Calculated properties

Mg₂ZnO₃ in #36, substitutional aluminum on the zinc site by HSE06 -> (0/+1) defect level above the top of the valence band 4.19 eV, (0/+1) defect level below the bottom of the conduction band 0.11 eV
scheelite-type rubidium perrhenate(001) surface, outermost layer 2 O, subsurface RbRe by r2SCAN -> isotropic part of the surface stress tensor (positive for tension) 0.2 N/m